DFT results

Sc$_2$Ge$_2$Te$_5$ (P$\bar{3}$m1), -1% biaxial strain in the (11-20) plane by r2SCAN+rVV10 (remark: doubtful) => average electron effective mass 0.45 mₑ
ZrTeO4 (Cmmm) by DFT-PBEsol => lowest zone-center optical phonon frequency (negative if imaginary) -239.9 cm⁻¹